DFT results

[r2SCAN-D4 geometry with tabulated atomic radii] Zn-doped AlAsO4 chabazite with a charge-compensating proton: pore limiting diameter = 3.0 Å